DFT results

## WSi15N32 in R-3, (3-2-12) surface
r²SCAN results
remark: may be polar
surface energy σ: 2.62 J m-2

## La8InAl7O24 in Pm-3m, (310) surface
r²SCAN results
surface energy σ: 1.62 J m-2

## Sb$_{3}$TeSe$_{6}$ in #11, (10-1) facet
r²SCAN+rVV10 results
remark: perhaps lowered by a distortion
surface energy σ: 0.28 J m-2

## Ni$_{2}$GaGe$_{3}$ in #20, (011) facet, spin polarization neglected
r²SCAN results
surface energy σ: 1.11 J m-2

## Ca6TiO8 in Fm-3m, (111) surface
r²SCAN results
surface energy σ: 1.62 J m-2

## Ti4V3Mn5 in Amm2, (111) surface
r²SCAN results
surface energy σ: 2.42 J m-2

## Pb$_{2}$V$_{3}$O$_{9}$ in #9, (001) facet
r²SCAN+U results
surface energy σ: 0.59 J m-2

## Sc$_{4}$Mg$_{3}$Cu in #229, (310) facet
r²SCAN results
surface energy σ: 1.22 J m-2

## MgGeAs$_{2}$ in #122, (102) facet
r²SCAN results
surface energy σ: 0.69 J m-2

## AgMgF$_{3}$ in #167, (10-14) facet
r²SCAN results
surface energy σ: 0.68 J m-2

## ordered AgTa$_{1.75}$Nb$_{0.25}$F$_{12}$ in #1, (102) facet
r²SCAN+D4 results
surface energy σ: 0.17 J m-2

## Nd$_{3}$Au$_{3}$Sb$_{4}$ in #220, (111) facet
r²SCAN+rVV10 results
surface energy σ: 1.20 J m-2

## LaAg(CO$_{3}$)$_{2}$ in #15, (001) facet
r²SCAN results
surface energy σ: 0.52 J m-2

## CsCl-type LaZn in Pm-3m, (221) surface
r²SCAN+rVV10 results
remark: perhaps lowered by a distortion
surface energy σ: 1.12 J m-2

## Aurivillius-phase CaBi$_{2}$Ta$_{2}$O$_{9}$ in #36, (100) facet
r²SCAN results
surface energy σ: 0.84 J m-2

## Ba$_{4}$Fe$_{4}$O$_{11}$ in #38, (111) facet
r²SCAN results
surface energy σ: 0.70 J m-2

## Pt$_{6}$AlSn in #123, (113) facet
r²SCAN results
surface energy σ: 1.68 J m-2

## eta-carbide-type Zr$_{4}$Pd$_{2}$O, (110) facet
r²SCAN+rVV10 results
surface energy σ: 2.10 J m-2

## Ti4As3 in I-43d, (411) surface
GGA-PBEsol results
surface energy σ: 1.60 J m-2

## Zr$_{2}$TcAl$_{3}$ in #194, (11-20) facet
r²SCAN results
surface energy σ: 1.96 J m-2

## SnSb$_{3}$ in #166, (02-21) facet
r²SCAN+rVV10 results
surface energy σ: 0.46 J m-2

## Rb$_{2}$Pt(CN)$_{4}$ in #14, (10-2) facet
r²SCAN+rVV10 results
surface energy σ: 0.22 J m-2

## CaAcAl in #194, (21-30) facet
r²SCAN results
surface energy σ: 0.88 J m-2

## ordered BeSn$_{0.5}$Ge$_{0.5}$P$_{2}$ in #82, (211) facet
r²SCAN results
remark: may be polar
surface energy σ: 1.16 J m-2